Simulation summary

Calculations on the gas-phase reaction As(OEt)3 → AsH(OEt)2 + MeCHO with ωB97M(2)//PBE0-D3(BJ) (remark: not checked against measurements) yield a one-step enthalpic barrier at 298 K of 213.0 kJ mol⁻¹.
With HSE06 on r²SCAN geometries, we obtain for N dopant on the C lattice site at the Shockley partial with 30° between its line and Burgers vector in C (No. 227) (Burgers vector 1/6⟨112⟩, line along ⟨110⟩, glide plane (111), core structure: glide set, with its core atoms paired along the line, one defect per 10.1 Å of line) (remark: the same calculation in r2SCAN missed its lab check in Si) a binding energy to the dislocation (positive = attractive) for a mid-gap Fermi level, charge state 0 at the core and +1 in the bulk of 2.11 eV, an E_b to the dislocation (q = +1, E_b > 0 attractive) of 0.51 eV, an E_b to the dislocation (q = 0, E_b > 0 attractive) of 2.90 eV and an E_b to the dislocation (q = -1, E_b > 0 attractive) of 4.06 eV.
Calculations on HI adsorbed on the clean W(110) surface (coverage 0.88 per nm², reacted: split into I (on W) and H (on W), 1 I-H bond opened) with rev-vdW-DF2 (remark: the same calculation in r2SCAN+rVV10 missed its lab check; other products may be lower) yield an E_ads for reactive adsorption from the gas phase (negative if exothermic) of -3.24 eV.
With r²SCAN, we obtain for Al-doped Si₃Ge (P-4m2, 2.08% of Si sites substituted, 7.5×10²⁰ cm⁻³) (ordered alloy, periodic array of neutral dopants, site beside 2 Si and 2 Ge, at the undoped r2SCAN lattice, site symmetry mm2, no spin-orbit coupling) (remark: not checked against measurements; another form is close in energy, and other methods may prefer it) a distance of the Fermi level below the top of the valence band when as many holes are added to the undoped host's rigid bands of 0.285 eV and a g(E_F) of the undoped host in the rigid-band model at equal hole concentration of 4.4e+21 per eV per cm³.
Calculations on the gas-phase dissociative electron attachment e⁻ + n-C3F7OCH3 → CH3OCFCF2CF3⁻ + F (parent molecule: heptafluoropropyl methyl ether) with r²SCAN-D4//ωB97X-D3(BJ) (remark: not checked against measurements) yield a thermochemical threshold at 0 K of 3.62 eV.
Calculations on the gas-phase dissociative ionization e⁻ + acnac → CH3C(O)CHC(CH3)N + CH3⁺ + 2 e⁻ (parent molecule: the neutral radical of the 4-methylamino-3-penten-2-onato ligand) with r²SCAN-D4//ωB97X-D3(BJ) (remark: not checked against measurements) yield a thermochemical threshold at 0 K of 12.93 eV.
Calculations on an O atom (neighbours In at 2.00 Å (which has 6 O), In at 2.09 Å (5 O), In at 2.10 Å (6 O); 3.38 Å from the defect) at an O vacancy holding one H (charge +1; as H on metal; the missing O was bonded to 2 In and 2 Zn; nearest metals In at 1.9 Å, Zn at 1.9 Å, In at 2.4 Å, Zn at 2.4 Å and Zn at 3.7 Å) in amorphous In-Ga-Zn oxide (In:Ga:Zn = 2:1:3) with r²SCAN (remark: such values missed their lab check; a learned potential made the glass) yield a ¹⁷O quadrupolar coupling constant C_Q of 5.04 MHz and an EFG asymmetry parameter η of 0.32.
With HSE06 + transition-state theory with a kT/h prefactor, we obtain for oxygen vacancy near the a-SiO₂/a-InGaZnO₄ interface (model 2) (5.4 Å into the amorphous SiO2 from interface 1, total charge 0, reaction: Si-Si + HF → Si-F + H-Si) (remark: one path at one site in one model; not checked against measurements) a base-10 logarithm of the zero-point-corrected forward rate in s⁻¹ at 125 °C of -12.0, a base-10 logarithm of the zero-point-corrected forward rate in s⁻¹ at 400 °C of -1.6, a log10 k_r (s⁻¹, ZPE-corrected, T = 125 °C) of -21.4 and a log10 k_r (s⁻¹, ZPE-corrected, T = 400 °C) of -7.1.